Crystal; Functional; Remark; Result
amorphous Si0.514B0.486:H (28 at.% H, ρ = 2.081 g/cm³); r2SCAN+rVV10; "a learned potential made the glass; this method failed its lab check; its conductivities tend to be low"; Allen-Feldman thermal conductivity (600 K) 0.584 W/(m K)
amorphous Ge–Te (22 at.% Ge and 78 at.% Te); r2SCAN+rVV10; "a learned potential made the glass; this method failed its lab check; its conductivities tend to be low"; "Allen-Feldman thermal conductivity (100 K) 0.122 W/(m K); Allen-Feldman thermal conductivity (150 K) 0.125 W/(m K); Allen-Feldman thermal conductivity (200 K) 0.127 W/(m K); Allen-Feldman thermal conductivity (250 K) 0.128 W/(m K); Allen-Feldman thermal conductivity (400 K) 0.128 W/(m K); Allen-Feldman thermal conductivity (500 K) 0.129 W/(m K)"
amorphous Si0.543C0.298N0.16:H (6 at.% H, ρ = 2.191 g/cm³); r2SCAN+rVV10; "a learned potential made the glass; this method failed its lab check; its conductivities tend to be low"; Allen-Feldman thermal conductivity (600 K) 0.931 W/(m K)
amorphous B0.135C0.865:H (26 at.% H, ρ = 2.076 g/cm³); r2SCAN+rVV10; "a learned potential made the glass; this method failed its lab check; its conductivities tend to be low"; "Allen-Feldman thermal conductivity (100 K) 0.405 W/(m K); Allen-Feldman thermal conductivity (150 K) 0.699 W/(m K); Allen-Feldman thermal conductivity (200 K) 0.976 W/(m K); Allen-Feldman thermal conductivity (250 K) 1.22 W/(m K); Allen-Feldman thermal conductivity (400 K) 1.73 W/(m K); Allen-Feldman thermal conductivity (500 K) 1.94 W/(m K)"
amorphous Sn–Ge–Se (5 at.% Sn, 26 at.% Ge and 69 at.% Se); r2SCAN+rVV10; "a learned potential made the glass; this method failed its lab check; its conductivities tend to be low"; Allen-Feldman thermal conductivity (600 K) 0.149 W/(m K)
amorphous Sn13Sb8Te79; r2SCAN+rVV10; "a learned potential made the glass; this method failed its lab check; its conductivities tend to be low"; Allen-Feldman thermal conductivity (600 K) 0.164 W/(m K)
amorphous PTe (atomic ratio P:Te = 10:90); r2SCAN+rVV10; "a learned potential made the glass; this method failed its lab check; its conductivities tend to be low"; "Allen-Feldman thermal conductivity (100 K) 0.142 W/(m K); Allen-Feldman thermal conductivity (150 K) 0.146 W/(m K); Allen-Feldman thermal conductivity (200 K) 0.148 W/(m K); Allen-Feldman thermal conductivity (250 K) 0.149 W/(m K); Allen-Feldman thermal conductivity (400 K) 0.150 W/(m K); Allen-Feldman thermal conductivity (500 K) 0.150 W/(m K)"
amorphous Ag–Ge–As–Se (21 at.% Ag, 9 at.% Ge, 23 at.% As and 47 at.% Se); r2SCAN+rVV10; "a learned potential made the glass; this method failed its lab check; its conductivities tend to be low"; "Allen-Feldman thermal conductivity (100 K) 0.171 W/(m K); Allen-Feldman thermal conductivity (150 K) 0.181 W/(m K); Allen-Feldman thermal conductivity (200 K) 0.185 W/(m K); Allen-Feldman thermal conductivity (250 K) 0.187 W/(m K); Allen-Feldman thermal conductivity (400 K) 0.190 W/(m K); Allen-Feldman thermal conductivity (500 K) 0.190 W/(m K)"
amorphous Si-Mg-O-N (cation ratio Si:Mg = 70:30, N/(N+O) = 0.31); r2SCAN+rVV10; "a learned potential made the glass; this method failed its lab check; its conductivities tend to be low"; Allen-Feldman thermal conductivity (600 K) 1.35 W/(m K)
amorphous Zn42Ga30Sn14W14 oxide; r2SCAN+rVV10; "a learned potential made the glass; this method failed its lab check; its conductivities tend to be low"; Allen-Feldman thermal conductivity (600 K) 0.799 W/(m K)
amorphous Ge–As–S (10 at.% Ge, 32 at.% As and 58 at.% S); r2SCAN+rVV10; "a learned potential made the glass; this method failed its lab check; its conductivities tend to be low"; "Allen-Feldman thermal conductivity (100 K) 0.154 W/(m K); Allen-Feldman thermal conductivity (150 K) 0.171 W/(m K); Allen-Feldman thermal conductivity (200 K) 0.180 W/(m K); Allen-Feldman thermal conductivity (250 K) 0.185 W/(m K); Allen-Feldman thermal conductivity (400 K) 0.192 W/(m K); Allen-Feldman thermal conductivity (500 K) 0.194 W/(m K)"
amorphous As–Te–Se (24 at.% As, 37 at.% Te and 39 at.% Se); r2SCAN+rVV10; "a learned potential made the glass; this method failed its lab check; its conductivities tend to be low"; Allen-Feldman thermal conductivity (600 K) 0.135 W/(m K)
amorphous SiCN (atomic ratio Si:C:N = 74:13:13, ρ = 2.398 g/cm³); r2SCAN+rVV10; "a learned potential made the glass; this method failed its lab check; its conductivities tend to be low"; Allen-Feldman thermal conductivity (600 K) 0.866 W/(m K)
amorphous In-Sn-Zn-O (cation ratio In:Sn:Zn = 60:30:10); r2SCAN+rVV10; "a learned potential made the glass; this method failed its lab check; its conductivities tend to be low"; Allen-Feldman thermal conductivity (600 K) 0.913 W/(m K)
amorphous aluminum silicon oxide (Si/(Al+Si) = 0.11); r2SCAN+rVV10; "a learned potential made the glass; this method failed its lab check; its conductivities tend to be low"; "Allen-Feldman thermal conductivity (100 K) 0.544 W/(m K); Allen-Feldman thermal conductivity (150 K) 0.865 W/(m K); Allen-Feldman thermal conductivity (200 K) 1.11 W/(m K); Allen-Feldman thermal conductivity (250 K) 1.29 W/(m K); Allen-Feldman thermal conductivity (400 K) 1.60 W/(m K); Allen-Feldman thermal conductivity (500 K) 1.70 W/(m K)"
amorphous Hf49Si26La25 oxide; r2SCAN+rVV10; "a learned potential made the glass; this method failed its lab check; its conductivities tend to be low"; Allen-Feldman thermal conductivity (600 K) 0.780 W/(m K)
amorphous SnSiGaOx (Sn:Si:Ga = 70:21:9); r2SCAN+rVV10; "a learned potential made the glass; this method failed its lab check; its conductivities tend to be low"; "Allen-Feldman thermal conductivity (100 K) 0.377 W/(m K); Allen-Feldman thermal conductivity (150 K) 0.492 W/(m K); Allen-Feldman thermal conductivity (200 K) 0.570 W/(m K); Allen-Feldman thermal conductivity (250 K) 0.623 W/(m K); Allen-Feldman thermal conductivity (400 K) 0.708 W/(m K); Allen-Feldman thermal conductivity (500 K) 0.735 W/(m K)"
amorphous SiC (atomic ratio Si:C = 95:5, ρ = 2.349 g/cm³); r2SCAN+rVV10; "a learned potential made the glass; this method failed its lab check; its conductivities tend to be low"; "Allen-Feldman thermal conductivity (100 K) 0.461 W/(m K); Allen-Feldman thermal conductivity (150 K) 0.610 W/(m K); Allen-Feldman thermal conductivity (200 K) 0.696 W/(m K); Allen-Feldman thermal conductivity (250 K) 0.747 W/(m K); Allen-Feldman thermal conductivity (400 K) 0.813 W/(m K); Allen-Feldman thermal conductivity (500 K) 0.830 W/(m K)"
amorphous InAlSiOx (In:Al:Si = 59:33:8); r2SCAN+rVV10; "a learned potential made the glass; this method failed its lab check; its conductivities tend to be low"; "Allen-Feldman thermal conductivity (100 K) 0.394 W/(m K); Allen-Feldman thermal conductivity (150 K) 0.537 W/(m K); Allen-Feldman thermal conductivity (200 K) 0.640 W/(m K); Allen-Feldman thermal conductivity (250 K) 0.713 W/(m K); Allen-Feldman thermal conductivity (400 K) 0.829 W/(m K); Allen-Feldman thermal conductivity (500 K) 0.866 W/(m K)"
amorphous Ge37Sb14Te49; r2SCAN+rVV10; "a learned potential made the glass; this method failed its lab check; its conductivities tend to be low"; Allen-Feldman thermal conductivity (600 K) 0.161 W/(m K)
amorphous Sn–Ge–S (12 at.% Sn, 35 at.% Ge and 53 at.% S); r2SCAN+rVV10; "a learned potential made the glass; this method failed its lab check; its conductivities tend to be low"; Allen-Feldman thermal conductivity (600 K) 0.235 W/(m K)
amorphous InSnSiOx (In:Sn:Si = 68:23:9); r2SCAN+rVV10; "a learned potential made the glass; this method failed its lab check; its conductivities tend to be low"; "Allen-Feldman thermal conductivity (100 K) 0.422 W/(m K); Allen-Feldman thermal conductivity (150 K) 0.553 W/(m K); Allen-Feldman thermal conductivity (200 K) 0.643 W/(m K); Allen-Feldman thermal conductivity (250 K) 0.704 W/(m K); Allen-Feldman thermal conductivity (400 K) 0.798 W/(m K); Allen-Feldman thermal conductivity (500 K) 0.825 W/(m K)"
amorphous Ge23Sb18Se41Te18; r2SCAN+rVV10; "a learned potential made the glass; this method failed its lab check; its conductivities tend to be low"; "Allen-Feldman thermal conductivity (100 K) 0.142 W/(m K); Allen-Feldman thermal conductivity (150 K) 0.150 W/(m K); Allen-Feldman thermal conductivity (200 K) 0.153 W/(m K); Allen-Feldman thermal conductivity (250 K) 0.154 W/(m K); Allen-Feldman thermal conductivity (400 K) 0.156 W/(m K); Allen-Feldman thermal conductivity (500 K) 0.156 W/(m K)"
amorphous Sb–Te (32 at.% Sb and 68 at.% Te); r2SCAN+rVV10; "a learned potential made the glass; this method failed its lab check; its conductivities tend to be low"; "Allen-Feldman thermal conductivity (100 K) 0.162 W/(m K); Allen-Feldman thermal conductivity (150 K) 0.168 W/(m K); Allen-Feldman thermal conductivity (200 K) 0.171 W/(m K); Allen-Feldman thermal conductivity (250 K) 0.172 W/(m K); Allen-Feldman thermal conductivity (400 K) 0.173 W/(m K); Allen-Feldman thermal conductivity (500 K) 0.174 W/(m K)"
amorphous As30Ge30Te28Se12; r2SCAN+rVV10; "a learned potential made the glass; this method failed its lab check; its conductivities tend to be low"; "Allen-Feldman thermal conductivity (100 K) 0.136 W/(m K); Allen-Feldman thermal conductivity (150 K) 0.144 W/(m K); Allen-Feldman thermal conductivity (200 K) 0.147 W/(m K); Allen-Feldman thermal conductivity (250 K) 0.149 W/(m K); Allen-Feldman thermal conductivity (400 K) 0.150 W/(m K); Allen-Feldman thermal conductivity (500 K) 0.151 W/(m K)"
amorphous silicon aluminum oxide (Al/(Si+Al) = 0.16); r2SCAN+rVV10; "a learned potential made the glass; this method failed its lab check; its conductivities tend to be low"; "Allen-Feldman thermal conductivity (100 K) 0.458 W/(m K); Allen-Feldman thermal conductivity (150 K) 0.643 W/(m K); Allen-Feldman thermal conductivity (200 K) 0.772 W/(m K); Allen-Feldman thermal conductivity (250 K) 0.867 W/(m K); Allen-Feldman thermal conductivity (400 K) 1.04 W/(m K); Allen-Feldman thermal conductivity (500 K) 1.10 W/(m K)"
amorphous Ge5Te66Se29; r2SCAN+rVV10; "a learned potential made the glass; this method failed its lab check; its conductivities tend to be low"; "Allen-Feldman thermal conductivity (100 K) 0.130 W/(m K); Allen-Feldman thermal conductivity (150 K) 0.135 W/(m K); Allen-Feldman thermal conductivity (200 K) 0.136 W/(m K); Allen-Feldman thermal conductivity (250 K) 0.137 W/(m K); Allen-Feldman thermal conductivity (400 K) 0.138 W/(m K); Allen-Feldman thermal conductivity (500 K) 0.138 W/(m K)"
amorphous Ge–Te–Se (33 at.% Ge, 14 at.% Te and 53 at.% Se); r2SCAN+rVV10; "a learned potential made the glass; this method failed its lab check; its conductivities tend to be low"; Allen-Feldman thermal conductivity (600 K) 0.150 W/(m K)
amorphous Hf-Si-Y-O-N (cation ratio Hf:Si:Y = 59:23:18, N/(N+O) = 0.24); r2SCAN+rVV10; "a learned potential made the glass; this method failed its lab check; its conductivities tend to be low"; Allen-Feldman thermal conductivity (600 K) 0.868 W/(m K)
amorphous TiNbZrSiOx (Ti:Nb:Zr:Si = 30:27:24:19); r2SCAN+rVV10; "a learned potential made the glass; this method failed its lab check; its conductivities tend to be low"; "Allen-Feldman thermal conductivity (100 K) 0.436 W/(m K); Allen-Feldman thermal conductivity (150 K) 0.614 W/(m K); Allen-Feldman thermal conductivity (200 K) 0.742 W/(m K); Allen-Feldman thermal conductivity (250 K) 0.835 W/(m K); Allen-Feldman thermal conductivity (400 K) 0.994 W/(m K); Allen-Feldman thermal conductivity (500 K) 1.05 W/(m K)"
amorphous Sn-In-Ga-O (cation ratio Sn:In:Ga = 72:23:5); r2SCAN+rVV10; "a learned potential made the glass; this method failed its lab check; its conductivities tend to be low"; "Allen-Feldman thermal conductivity (100 K) 0.423 W/(m K); Allen-Feldman thermal conductivity (150 K) 0.565 W/(m K); Allen-Feldman thermal conductivity (200 K) 0.665 W/(m K); Allen-Feldman thermal conductivity (250 K) 0.736 W/(m K); Allen-Feldman thermal conductivity (400 K) 0.847 W/(m K); Allen-Feldman thermal conductivity (500 K) 0.881 W/(m K)"
amorphous SiBaOx (Si:Ba = 67:33); r2SCAN+rVV10; "a learned potential made the glass; this method failed its lab check; its conductivities tend to be low"; Allen-Feldman thermal conductivity (600 K) 0.651 W/(m K)